crystal & case & theory & remark & result \\
\hline
F/Si(100)-(2×1) with F-Si-Si-F dimers & etch step (*Si)2(*SiF)SiF + H2O(g) → (*Si)2SiF(OH) + *SiHF (H2O breaking the Si-Si dimer bond), 1.18 nm² slab model & HSE06-D3(BJ)//r2SCAN+rVV10 with a ωB97M-V cluster correction & not checked against measurements & E_ads of the reactant (negative if bound) -0.47 eV; ΔE_rxn from isolated reactants to product -1.34 eV \\
bare RuO2 film surface, (110) orientation & reaction SiMe3(NMe2) → SiMe3* + NMe2* (dissociative adsorption), lateral cell area of 1.18 nm² & r2SCAN+rVV10 & not checked against measurements; r2SCAN+rVV10's magnetism here may be an artefact & reactant adsorption energy (negative if bound) -1.83 eV; energy of reaction, from isolated reactants to product -3.30 eV \\
amorphous HfO2 surface with an OH density of 6.7 nm⁻² & reaction O-H* + HfCl4 → O-HfCl3* + HCl (first ligand exchange), lateral cell area of 1.19 nm² & HSE06-D3(BJ)//r2SCAN+rVV10 & not checked against measurements; one patch of a glass that a learned potential made & reactant adsorption energy (negative if bound) -3.03 eV; E(separated products) − E(separated reactants) -1.68 eV; E_rxn with the gaseous product still adsorbed, relative to the separated reactants -2.02 eV; product desorption energy 0.35 eV \\
clean Si(001)-2×1 & reaction SiH4(g) → SiH3* + H* (dissociative adsorption) at the two atoms of one dimer (bare Ge and bare Ge), 2.36 nm² cell & rev-vdW-DF2//r2SCAN+rVV10 & not checked against measurements & reactant adsorption energy (negative if bound) -0.36 eV; energy of reaction, from isolated reactants to product -1.31 eV \\
alpha-AlF3 (01-12) slab with one surplus AlF3 formula unit on the surface & ligand transfer F* + AlH(CH3)2 → H* + AlF(CH3)2, which hands H to the added Al atom (originally bonded to 5 F), A = 1.92 nm² per surface cell & RPBE//r2SCAN+rVV10 & not checked against measurements & reactant adsorption energy before reaction (negative means binding) -1.46 eV; energy of reaction between the separated reactants and the separated products -0.29 eV \\
H-covered 4H-SiC(11-20) & reaction SiH2(g) + H* → SiH3* (insertion in a surface bond) at a surface Si atom, lateral cell area of 1.07 nm² & ωB97M-V//r2SCAN+rVV10 with a CCSD(T) cluster correction & not checked against measurements; a structure isn't fully relaxed & reactant adsorption energy (negative if bound) -0.80 eV; energy of reaction, from isolated reactants to product -2.41 eV \\
clean bixbyite In2O3(111) surface & etch step CHF3(g) → CHF2 (on 1 O) + F (on 2 In) (CHF3 breaking its C-F bond), 1.78 nm² slab model & RPBE//r2SCAN+rVV10 & not checked against measurements & E_ads of the reactant (negative if bound) 0.05 eV; ΔE_rxn from isolated reactants to product -1.23 eV \\
bare amorphous InGaZnO4 surface & etch step *In + *OH + HF(g) → *In-F + H2O(g) (HF turning OH into H2O, with its F going to In; once the site has reacted with 1 HF), A = 1.16 nm² per surface cell & ωB97M-V//r2SCAN+rVV10 & not checked against measurements; one patch of a glass that a learned potential made & reactant adsorption energy before reaction (negative means binding) -0.41 eV; energy of reaction between the separated reactants and the separated products -0.01 eV; energy change from the separated reactants to the products as adsorbed, desorption not included -0.26 eV; E_des of the gaseous product 0.25 eV \\